[GGA-PBEsol] MgRh2In (space group Fm-3m), (110) surface, 8.9 Å film (remark: doubtful): density of states within about 0.2 eV of the Fermi energy = 0.562 states/eV per atom
[GGA-PBEsol] Ag2In (space group Cmcm, no. 63): density of states within about 0.2 eV of the Fermi energy = 0.270 states/eV per atom